Simulation summary

An ordered alloy with Be on 1 of 16 Ru sites in Ru [P63/mmc] (neutral Ru15Be cell of symmetry P-6m2, in tension along [0001], other stresses relaxed) was studied in GGA-PBEsol, where its true stress in tension at 15% strain equals 35.7 GPa and its true stress in tension at 17.5% strain equals 34.3 GPa. Within r²SCAN, an O atom (bonded to 3 In and 2 Zn at 2.09 to 2.38 Å) in In-Ga-Zn oxide (amorphous, 2:1:3 metal atomic ratio) (defect-free quenched configuration #6) (remark: such values missed their lab check; a learned potential made the glass) is found to have a C_Q (e²qQ/h) of ¹⁷O of -2.40 MHz and an asymmetry parameter of the nuclear quadrupole interaction of 0.72. Within LAK on r2SCAN geometries, GaP:Se (F-43m, N_Se = 7.7×10²⁰ cm⁻³, 3.12% of P sites) (periodic dopants in the neutral charge state, lattice vectors of the r2SCAN-relaxed undoped host, spin-orbit effects omitted) (remark: not checked against measurements) is found to have a host-core-aligned shift of the valence band maximum (VBM) with doping of -0.060 eV, a spectral weight retained by the valence band edge of 99 %, a selenium character of the valence band edge of 1.7 %, a host-core-aligned shift of the conduction band minimum (CBM) with doping of -0.062 eV, a spectral weight retained by the conduction band edge of 89 % and a Se character at the bottom of the conduction band of 3.3 %. NF3 adsorbed on an α-cristobalite SiO2(101) slab carrying 4.9 F per nm² (not dissociated, surface concentration 0.61E14 cm-2) was studied in ωB97M-V//r2SCAN+rVV10 (remark: not checked against measurements), where its binding energy to the surface (negative if bound) equals -0.21 eV. Within r2SCAN+rVV10, the reaction Al-N + H2S → Al-SH + H-N of one molecule with one Al-N bond in amorphous AlN (at one 1.81 Å bond picked for a low transition state and for a low product, with the attacked Al bonded to 4 N, and the leaving N to 4 Al at angles of 86°, 109° and 126° to the bond) (remark: this method missed its lab check on reaction energies; a learned potential made the glass; other bonds change too; the search is unsure in glasses with a metal; the attacked bond doesn't fully break) is found to have an E(product) − E(empty glass) − E(free molecule) of 0.27 eV. Within TASK on r2SCAN geometries, diamond-structure Si (Fd-3m) in which V replaces 0.781% of the atoms (N_V = 3.9×10²⁰ cm⁻³) (periodic dopants in the neutral charge state, lattice vectors of the r2SCAN-relaxed undoped host, spin-orbit effects omitted) (remark: not checked against measurements; its carriers are neither clearly free nor bound) is found to have a M_tot per dopant of 2.91 μ_B, a V magnetic moment of 2.41 μ_B and a magnetic moment on the ligands of V of -0.16 μ_B. Within r2SCAN molecular dynamics, one impact of a neutral 50 eV Xe atom on HfO2(-111) (monoclinic, fluorinated, 18.3 F/nm²) (normal incidence at 0 K, aimed 0.1 Å off the highest Hf, the path missing an F 1.8 Å above the top by 0.54 Å and a top-level Hf by 0.10 Å) (remark: one trajectory, not a mean) is found to have a maximum depth d_max of Xe below the topmost host atom (negative above it) of -1.43 Å, a shortest distance reached between the projectile and any fluorine atom of 1.77 Å, a shortest distance reached between the projectile and any hafnium atom of 1.94 Å, a shortest distance reached between the projectile and any oxygen atom of 2.39 Å, a highest single-atom oxygen recoil energy in the target of 1.49 eV and a highest single-atom hafnium recoil energy in the target of 18.41 eV. Within rev-vdW-DF2, Al(C2H5)3 adsorbed on an Al/Ni-terminated NiAl(110) slab already carrying 0.6 iPr-amd per nm² (1.64 nm² cell, iPr-amd: N,N'-diisopropylacetamidinate) (remark: this method missed its lab check on clean surfaces) is found to have a ΔE_ads (negative for stable adsorption) of -1.32 eV. Within RPBE//rev-vdW-DF2, the reaction IrCp(CO)2* → IrCp(CO)* + CO* on Ir(100) (remark: it probably has a faster way to split; no saddle, as the path falls straight to the products) is found to have an apparent barrier along the proposed path, referenced to the gas-phase reactant of -2.38 eV. the second transition state in the aqueous oxidation of the Si-Si bond of SiF3-Si(SiH3)(GeH3)2 (a cluster model of SiGe) by H2O2 (3 further explicit waters, etchant at 1 mol/L, multistep oxidation; at this point: 2 Si-O bonds form, Si-Si breaks, O-O breaks and H transfer) was studied in B3LYP-D4/C-PCM, where its internuclear distance of the scissile Si–Si bond to the leaving group equals 2.453 Å, its abs(ν_imag) equals 479 cm^-1, its Si···O distance for the bond being formed equals 2.872 Å and its angle between the incoming and leaving groups at the reaction center equals 101 degrees. Within optB88-vdW//rev-vdW-DF2, H2O2 adsorbed on Pt(111) (remark: the same calculation in rev-vdW-DF2 missed its lab check on binding energies; some starts fell apart, so it may be short-lived) is found to have a harmonic Gibbs free energy of adsorption at 10 Pa and 200 °C of 0.59 eV, a harmonic Gibbs free energy of adsorption at 10 Pa and 300 °C of 0.81 eV and a harmonic Gibbs free energy of adsorption at 10 Pa and 400 °C of 1.03 eV. An O atom (bonded to 1 In, 1 Ga and 1 Zn; to 1 In, 1 Ga and 2 Zn without the defect; 2.94 Å from the defect) at an O vacancy holding one H (charge -1; as H on metal; the missing O was bonded to 2 Ga and 1 Zn; nearest metals Ga at 1.6 Å, Zn at 1.7 Å, Ga at 1.9 Å, Ga at 2.9 Å and Zn at 3.4 Å) in amorphous In-Ga-Zn oxide (In:Ga:Zn = 1:3:2) was studied in LAK on r2SCAN geometries (remark: such values missed their lab check; a learned potential made the glass; it may ionize in a larger cell; metals trap two of the electrons, and in HSE06 such forms are almost never as stable as charge +1), where its C_Q (e²qQ/h) of ¹⁷O equals 5.35 MHz. Within r²SCAN, the chlorine–niobium complex (Cl_S–Nb_Mo) in molybdenite (moly disulfide) [P6_3/mmc] (2H polytype, at the measured lattice, charge 0, atom: Cl with 2 Mo at 2.47 Å, 1 Nb at 2.50 Å and 5 S at 3.17 to 3.19 Å, part of the defect) is found to have a ground-state partial charge on chlorine from Bader analysis of -0.54 e. Mg-doped polar orthorhombic Hf0.75Zr0.25O2 (Pca2₁) with Mg on 3.12% of cation sites and charge-compensating vacancies on 1.56% of O sites (no applied stress, one quasirandom Hf23Zr8MgO63 supercell, single-domain homogeneous reversal, Pbcm-mediated, O crossing from one side of the cation planes to the other) was studied in r2SCAN+rVV10, where its volume per cation site (TS) equals 32.61 Å³ and its calculated energy band gap (at the transition state) equals 3.95 eV. Within HSE06-D3(BJ)//r2SCAN+rVV10, the ligand transfer O* + BF3 → O-BF2* + F*, which hands F to a top Al atom (originally bonded to 3 O) on clean (0001)-oriented α-Al2O3 slab (1.37 nm² surface cell) (remark: not checked against measurements) is found to have an adsorption energy before reaction (negative if bound) of -1.63 eV. The reaction PH2* + H* → PH* + H2(g) (elimination from an adsorbed fragment; the group's H leaves with the other site's H) at a threefold atom at the trench's edge and the dimer atom that it bears (Ga-PH2 and As-H) on otherwise clean GaAs(001)-β2(2×4) (2.55 nm² cell) was studied in rev-vdW-DF2//r2SCAN+rVV10 (remark: not checked against measurements; the path's product lies well above the lowest), where its Ea,rev (from adsorbed products) equals 0.68 eV. Within r2SCAN+rVV10, Ce in place of Hf at the 180° domain wall on (010) in polar orthorhombic (Pca21) Hf0.5Zr0.5O2 (with the tetragonal pattern kept and the polar layers in register, cations ordered in planes that alternate along c, charge 0, defect at (0, 0, 0) of the non-polar parent's cell, one defect per 53 Å² of wall) (remark: not checked against measurements) is found to have an absolute domain-to-domain energy difference of the defect of 0.000 eV. Ga on Zr's site next to Ta on Zr's site in monoclinic ZrO2 [P21/c] (charge +1, spin 1/2, about C1 symmetry, nucleus: Ga with 6 O at 1.91 to 2.15 Å, part of the defect, 2.15 Å from the atom with the most spin) was studied in DD-PBE0 on HSE06 geometries (remark: a lower, rearranged state exists; the isotropic part lacks core polarization), where its Fermi contact term for ⁶⁹Ga equals -43.6 MHz and its ⁶⁹Ga anisotropic hyperfine parameter b (A∥ = a + 2b) equals -0.71 MHz. heavily doped InGaZnO4 (R3m) in which 1.4×10²¹ iodine atoms per cm³ replace 2.78% of the oxygen atoms (Ga–Zn layer-segregated crystal, periodically repeated neutral dopant, site next to 1 Ga and 3 Zn, fixed undoped r2SCAN cell, no spin–orbit coupling) was studied in TASK on r2SCAN geometries (remark: not checked against measurements), where its dopant-induced energy shift of the lowest-lying state split from the valence-band edge equals -0.361 eV, its spectral weight of the lowest sublevel of the split valence band edge equals 26 %, its doping-induced shift of the second-lowest VBM-derived level equals -0.028 eV and its weight of the second-lowest split VBM level in the spectral function equals 51 %. A Zn atom (neighbours O at 1.97, 1.98 and 2.06 Å; H at 1.62 Å; nearest metal Ga at 3.02 Å; 1.62 Å from the defect) at interstitial H (charge -1; as H on metal; nearest metals Zn at 1.6 Å, Zn at 1.7 Å, Ga at 3.2 Å, Ga at 3.2 Å and Ga at 3.5 Å) in Ga-Zn-O in the amorphous phase (Ga:Zn at. ratio 1:1) was studied in r2SCAN ΔSCF (remark: not checked against measurements; a learned potential made the glass; usually not the lowest form at this charge; includes a lasting rearrangement of the glass; without the cell's charged background, about 0.2 eV higher per unit of positive charge), where its Zn 2p XPS binding energy shift vs. the mean over Zn atoms in the defect-free film equals 0.11 eV. Within RPBE//r2SCAN+rVV10, the reaction Ga(C2H5)3(g) → Ga(C2H5)2* + C2H5* (dissociative adsorption) at the two atoms of one dimer (bare As and bare As) on clean (001) surface of AlAs in the c(4×4)β structure (central dimer of the block, 1.28 nm² surface cell) (remark: not checked against measurements) is found to have an adsorption energy before reaction (negative if bound) of 0.38 eV and a reaction energy at the most stable site found, from separated reactants to product of 0.07 eV. Within PW6B95-D3(BJ)//ωB97X-D3(BJ), the reactant complex of the gas-phase ligand exchange Ni(acac)2 + Si2H6 → NiH(acac) + CH3C(O)CHC(CH3)OSiH2SiH3 (triplet; acac: acetylacetonate) (remark: not checked against measurements; a ground state's spin is unsure) is found to have a relative enthalpy at 298 K (vs. separated reactants) of -25.4 kJ/mol. Within DFT-LDA, a bilayer of SnSSe (Se-Sn-S from the bottom) on GaSe sliding from AbbA BcA to AbbA CaB stacking (registry given bottom first, anions in caps, strained to a shared lattice constant a) (remark: not checked against measurements; the LDA lacks long-range dispersion) is found to have an interlayer binding energy (in AbbA BcA stacking) of 10.29 meV/Å². The Ga recoil in gallium(III) antimonide [F-43m] (E_PKA = 6.31 eV, single run, coordination 4 Sb, 144-atom box, 0 K, recoil angle ≈3° to [-1-1-1] and 68° to a PKA-to-neighbor bond vector, impact parameter b = 2.3 Å for Sb 4.5 Å ahead) was studied in r²SCAN (remark: not checked against measurements), where its highest potential energy of any trajectory frame, referenced to the ideal crystal equals 5.48 eV. Within HSE06 on r2SCAN geometries, an In atom (with a share of the trapped electrons; neighbours O at 2.07, 2.18, 2.28 and 2.38 Å; nearest metal Ga at 2.72 Å; 1.48 Å from the defect) at an O vacancy holding one H (charge -1; as H on metal; the missing O was bonded to 1 In and 3 Ga; nearest metals In at 1.5 Å, Ga at 1.7 Å, Ga at 2.1 Å, Ga at 2.7 Å and Ga at 3.0 Å) in amorphous In-Ga oxide (In:Ga = 1:1) (remark: such values missed their lab check, which had only other elements; a learned potential made the glass; metals trap two of the electrons, and in HSE06 such forms are almost never as stable as charge +1; includes a lasting rearrangement of the glass) is found to have an indium-115 quadrupolar coupling C_Q of -425 MHz and an asymmetry parameter of the nuclear quadrupole interaction of 0.70. Rh(MeCp)(chd) adsorbed on Rh(111) precovered with 10.2 H per nm² (1.57 nm² cell, chd: 1,3-cyclohexadiene) was studied in rev-vdW-DF2, where its minimum adsorbate–surface C–Rh distance equals 2.28 Å, its longest Rh–C bond in the adsorbed species equals 2.37 Å and its largest C-C bond length inside the adsorbate equals 1.54 Å. Within rev-vdW-DF2, the surface reaction SiH2I2* → SiHI2* + H* on CsCl-type RuSi (110), Ru/Si-terminated, carrying 12.3 O per nm² beforehand (surface cell area 0.97 nm²) (remark: this method missed its lab check on clean surfaces' barriers; the surface itself rearranges; the layer rearranges into a lower form than its reference; it may split as it lands; the layer has a lower arrangement that the search missed; counts from the reactant's rearranged layer; the search may have missed a lower arrangement of the layer; may include a further rebuilding of the surface) is found to have an intrinsic activation energy of the surface step, from the adsorbed reactant of 0.94 eV. a freestanding (101)-oriented tetragonal Hf0.5Zr0.5O2 (P42/nmc) thin film with a thickness of 6 cation layers (indexed on a 3.6 × 3.6 × 5.2 Å cell, Hf and Zr in alternate planes, with 2 H2O taken up on each face, doped with 2 La for Hf and 1 O vacancy per 45 Å² cell, dopants in the second cation layer at the face with the higher vacuum level before doping) was studied in LDA on r2SCAN+rVV10 geometries (remark: not checked against measurements), where its solution energy (hexagonal La2O3 consumed, monoclinic HfO2 formed) equals -0.343 eV per La. the gas-phase protolysis SiH2Cl2 + CH3CH2OH → SiHCl2OCH2CH3 + H2 was studied in ωB97M-V//ωB97X-D3(BJ) (remark: this method missed its lab check on activation energies), where its H(TS) − H(separated reactants) at 298 K on the singlet (S = 0) surface equals 103.0 kJ/mol. Within ωB97M-V//ωB97X-D3(BJ), gaseous Hf(NHMe)(NMe2)2 (name: bis(dimethylamido)(methylamido)hafnium) (remark: not checked against measurements) is found to have an AEA of 0.16 eV. An O vacancy holding one H (charge 0; as H on metal; the missing O was bonded to 1 Ga and 3 Zn; nearest metals Zn at 1.5 Å, Ga at 2.0 Å, Zn at 2.5 Å, Ga at 3.1 Å and Zn at 3.1 Å) in In-Ga-Zn oxide (amorphous, 1:3:6 metal atomic ratio) was studied in HSE (remark: not checked against measurements; a learned potential made the glass), where its relative energy referenced to the average of the two adjacent charge states (if positive, not stable at any Fermi level) equals 1.72 eV. vacancy-compensated Er-doped HfO2 (monoclinic, P21/c) with 6.25% Er on cation sites and 1.56% vacancies on O sites (coherent with the (111) plane of the polar phase at 0% biaxial strain, in its own most stable orientation, one SQS supercell (Hf30Er2O63)) was studied in r2SCAN+rVV10 (remark: the monoclinic phase is strongly distorted), where its average bond length of O equals 2.123 Å.